Within DFT (r2SCAN), InGa2N2As (11-20) [P3m1, #156] (5.3 Å thin film) is found to have an ionization potential of 5.12 eV.
ordered Rb0.2Na0.8I (0 1 0) [C2/m, #12] (9.3 Å thin film) was studied in DFT (PBEsol), where its ionization potential equals 5.56 eV.
Within DFT (r2SCAN), RbCuTe3 (0 0 1) [C2/c, #15] (7.7 Å thin film) is found to have an ionization potential of 4.81 eV.
Within DFT (PBEsol), Pb4SnS5 (1 0 0) [I4/m, #87] (9.3 Å thin film) (remark: doubtful: the cells may differ in a second way, such as a distortion that only some of them made, so their differences needn't come from the stated change) is found to have an ionization potential of 4.47 eV.
Within mBEEF, Ta2SnO6 (0 1 0) [C2/m, #12] (3.8 Å thin film) is found to have an ionization potential of 6.12 eV.
Fr2NiCl6 (1 1 0) [Fm-3m, #225] (7.3 Å thin film) was studied in HISS+SOC, where its ionization potential equals 8.06 eV.
Within DFT (PBEsol), ordered Cd0.5Zn0.5O (0 1 0) [Pna2_1, #33] (10.3 Å thin film) is found to have an ionization potential of 5.93 eV.
Within hybrid DFT (HSE06), SrLaAgSe3 (1 0 0) [P2_1/m, #11] (15.3 Å thin film) is found to have an ionization potential of 5.64 eV.
Within optB86b-vdW, Ca2MgWN4 (0 1 0) [Pmn2_1, #31] (12.8 Å thin film) is found to have an ionization potential of 3.27 eV.
CdAlSbSe (11-20) [R3m, #160] (10.8 Å thin film) was studied in r2SCAN+D4, where its ionization potential equals 5.41 eV.
RbKSb2S4 (1 0 0) [C2, #5] (19.0 Å thin film) was studied in DFT (LDA), where its ionization potential equals 4.97 eV.
Within DFT (PBEsol), Ti3Pt2NiSi3 (11-20) [P3m1, #156] (8.1 Å thin film) is found to have an ionization potential of 3.88 eV.
Within DFT (r2SCAN), HfS (1 0 0) [I4_1md, #109] (11.8 Å thin film) is found to have an ionization potential of 4.24 eV.
Within DFT (PBEsol), Cs2UO4 (1 0 0) [I4/mmm, #139] (4.4 Å thin film) is found to have an ionization potential of 3.71 eV.
The (001) surface of Y2Te3 [Fddd] (19.3 Å film) was studied in HISS, where its ionization potential equals 5.60 eV.
ZrTaO4 (0 0 1) [P2_1/c, #14] (10.5 Å thin film) was studied in DFT (r2SCAN), where its ionization potential equals 4.09 eV.